Q: What does PBE give for Hf3ZrO8 [C2/m]?
A: The effective mass of electrons is 0.79 mₑ.

Task: estimate the PBE result for O4SiTi [Cmmm, #65] (ε_biax = +1.5% in the (010) plane, all other strains zero).
Answer: effective mass of electrons 0.80 mₑ

Q: What does PBE give for R-Nb2O5 (uniaxial strain ε = +1% along [100])?
A: The effective mass of electrons is 0.57 mₑ.
Measurements on unstrained Nb2O5 (phase not stated) find an electron mass of 3 m_e (density-of-states).

Task: estimate the PBE result for AlCu2InO4 [P-3m1].
Answer: effective mass of electrons 0.52 mₑ

Task: estimate the r2SCAN result for tetragonal PbTiO3 [P4mm] (-0.8% uniaxial strain along [110]) (remark: doubtful).
Answer: effective mass of electrons 0.97 mₑ

Q: What does mBJ give for ordered Ga0.2Al0.8As [Cm, #8] (uniaxial strain ε = -2% along [001]) (remark: doubtful)?
A: The effective mass of electrons is 0.36 mₑ.

Task: estimate the mBJ result for HfO6Pb2Ti [Fm-3m, #225] (ε_biax = +2% in the (001) plane, all other strains zero) (remark: doubtful).
Answer: effective mass of electrons 1.24 mₑ

Q: What does GLLB-SC give for Y3NbO7 [Cmmm] (at 5 GPa) (remark: doubtful)?
A: The effective mass of electrons is 1.08 mₑ.

Task: estimate the r2SCAN result for Nb2O6Sr [P4/mmm, #123] (remark: doubtful).
Answer: effective mass of electrons 0.43 mₑ

Q: What does WC give for thortveitite-type Mg2As2O7 [C2/m] (+2% uniaxial strain along [100])?
A: The effective mass of electrons is 0.39 mₑ.

Q: What does r2SCAN give for ordered Hf0.4Zr0.6O2 [I4/mmm, #139]?
A: The effective mass of electrons is 0.97 mₑ.

Q: What does optB88-vdW give for ordered Cd0.5Zn0.5Se [P3m1, #156]?
A: The effective mass of electrons is 0.07 mₑ.